r2SCAN meta-GGA gives Lu3NSi (Cmcm) a calculated band gap of 0.00 eV. HSE06+D3(BJ) predicts that HfSnS3Se (Cm) (-1.6% uniaxial strain along [010]) (remark: doubtful) has a calculated band gap of 0.43 eV.